{"formula": "L10 CuNi", "sg": "P4/mmm", "xc": "MEAM (force field)", "mixing energy relative to Ni and Cu in the Fm-3m structure [meV per atom]": 40.29}